First-principles data

According to PBEsol, Mg on Nb's site in Al3Nb in I4/mmm (D022 structure) (remark: not checked against measurements; may not be converged with the cell's size) has a ΔEf relative to the most stable Mg site (Al-rich limit set by E_f = 0 for a native defect) of 0.00 eV, a ΔEf relative to the most stable Mg site (Nb-rich limit set by E_f = 0 for a native defect) of 2.94 eV and a ΔEf relative to the most stable Mg site (midpoint chemical potentials) of 0.89 eV.
At the RPBE level, Mg on Ni's site in NiAl in Pm-3m (remark: not checked against measurements) shows a ΔEf relative to the most stable Mg site (Ni-rich limit set by E_f = 0 for a native defect) of 2.12 eV, a ΔEf relative to the most stable Mg site (Al-rich limit set by E_f = 0 for a native defect) of 0.31 eV and a ΔEf relative to the most stable Mg site (midpoint chemical potentials) of 1.22 eV.